Q: What does derived from HSE06 and from an estimate of the branch point (r²SCAN) give for trigonal Be2CaAs2 (No. 164)?
A: The shifted BPE referenced to the top of the valence band is 0.128 eV.

Task: estimate the derived from HSE06 and from an estimate of the branch point (r²SCAN) result for orthorhombic GaCa3As3 (No. 62).
Answer: shifted BPE referenced to the top of the valence band 0.419 eV

Q: What does derived from HSE06 and from an estimate of the branch point (r²SCAN+rVV10) give for chalcopyrite BeSiAs2 (I-42d)?
A: The shifted BPE referenced to the top of the valence band is 0.38 eV.

Q: What does derived from HSE06 and from an estimate of the branch point (r²SCAN) give for zinc silicate phase II?
A: The shifted BPE referenced to the top of the valence band is 4.042 eV.

Q: What does derived from HSE06 and from an estimate of the branch point (r²SCAN) give for orthorhombic Zn2NCl (No. 33)?
A: The shifted BPE referenced to the top of the valence band is 2.551 eV.

Q: What does derived from HSE06 and from an estimate of the branch point (r²SCAN+rVV10) give for tetragonal CdBaAsF (No. 129)?
A: The shifted BPE referenced to the top of the valence band is 0.097 eV.

Q: What does derived from HSE06 and from an estimate of the branch point (r²SCAN) give for tetragonal BeCdS2 (No. 122)?
A: The shifted BPE referenced to the top of the valence band is 1.912 eV.

Q: What does derived from HSE06 and from an estimate of the branch point (r²SCAN) give for Ca2CdAs2 (Cm)?
A: The shifted BPE referenced to the top of the valence band is 0.478 eV.

Task: estimate the derived from HSE06 and from an estimate of the branch point (r²SCAN) result for zinc blende beryllium telluride.
Answer: shifted BPE referenced to the top of the valence band 1.035 eV